| compound | space group | functional | mean Fr Bader volume [Å³] | mean Am Bader volume [Å³] | mean Nb Bader volume [Å³] | mean O Bader volume [Å³] |
|---|---|---|---|---|---|---|
| FrAmNb2O7 | Pmc2_1 | r²SCAN | 35.8 | 16.5 | 9.4 | 14.2 |